First-principles data

formula & symmetry & system & method & result \\
\hline
SnCa₃Te₄ & R3̄m & - & DFT-HSE06 & calculated band-gap energy 1.92 eV \\
Zr₂P₂O₁₂S & Pc & - & the Bethe-Salpeter equation (on r2SCAN's bands) & BSE-calculated electron–hole binding energy of the lowest-lying spin-singlet exciton 1.678 eV; E(S_1) − E(T_1) 47.4 meV; f_osc (first bright exciton, optimal polarization) 0.4 per nm³; total oscillator strength of the lowest bright exciton 0.13 per nm³; energy of the first non-dark singlet exciton relative to the lowest singlet 97 meV; first bright exciton energy above S_1 451 meV \\
WTeSe & C2/m & - & rev-vdW-DF2 & enthalpy of formation -0.30 eV/atom \\
Sc4SiTe3 & P2/c & - & DFT-r2SCAN & ρ(300 K) 35.6 μΩ-cm \\
Al₅Ir₂Ac & Immm & - & r2SCAN+rVV10 & rigidity modulus 54 GPa; Young's modulus E 136 GPa \\
PtHf₃N & Pnma & temperature: 300 & Boltzmann equation in r2SCAN & mean relative spectral width of the phonon modes at 300 K from Boltzmann transport theory at the r²SCAN level 0.86 %; r2SCAN BTE coherent share of κ_lat at 300 K 3.96 % \\
Mg₆GeO₈ & Fm3̄m & - & Boltzmann equation in r2SCAN & r2SCAN BTE coherent share of κ_lat at 300 K 4.15 %; ratio of maximum to minimum directional lattice thermal conductivity at 300 K from the Boltzmann transport equation with the r2SCAN functional 1.00; minimum over directions of the r2SCAN lattice thermal conductivity (LTC) at 300 K 14.9 W/m·K; mean relative spectral width of the phonon modes at 300 K from Boltzmann transport theory at the r²SCAN level 1.11 %; r2SCAN BTE lattice thermal conductivity at 300 K, averaged over x, y and z 14.85 W/m·K \\
CrTiTe4 & C2/m & - & DFT-r2SCAN & volume 27.9 Å3/atom \\